Computed values

crystal	symmetry	functional	remark	ΔH$_{f}$ [eV/atom]
Mg$_{2}$Cd$_{6}$Se$_{4}$TeS$_{3}$	Cm	LAK	doubtful: it includes the strain energy of another functional's geometry	-1.0